Calculated properties

| Formula | Space group | Case | Theory | Remark | Electronic density of states near the Fermi level (within about 0.4 eV) [states/eV per atom] |
|---|---|---|---|---|---|
| TaMoS₄ | #187 | substitutional Bi impurity at the Mo site (Bi_Mo), site fraction 1/4 | PBE+D3(BJ) | - | 0.482 |
| Ti6AlTlN2 | Fm-3m | - | DFT (PBE) | doubtful | 1.041 |
| Mg₃Cu₅ | #21 | neutral Mg-site vacancy (V_Mg) (next to 8 Cu and 4 Mg), 32 atoms/cell | DFT (PBEsol) | - | 0.316 |
| TiCoGe₂Si₂ | #160 | - | optB88-vdW | - | 0.408 |
| B2 RuAl | Pm-3m | neutral Al-on-Ru antisite, 32-atom cell | LDA (VWN) | - | 0.638 |
| W3Mo2 | I4/mmm | - | DFT (PBEsol) | doubtful | 0.529 |
| Sn₃Ge₄C₃ | #8 | - | DFT (PBEsol) | doubtful | 0.096 |
| PdPb₂ | #140 | substitutional Cu impurity at the Pd site (Cu_Pd), site fraction 1/8 | r2SCAN meta-GGA | - | 0.442 |
| W4MoN5 | P-6m2 | neutral W vacancy (site 1 of 2), 40-atom cell | r2SCAN meta-GGA | - | 0.384 |
| B20 NiSi | P213 | - | DFT-LDA | - | 0.345 |
| ZrSn₃AsTe₇ | #166 | pair in the middle configuration | DFT (PBE) | - | 0.574 |
| Ta₂AsP | #44 | substitutional Hf impurity at the Ta site (Hf_Ta) (next to 2 As and 4 P), 25% Hf doping | vdW-DF-C09 | doubtful | 0.418 |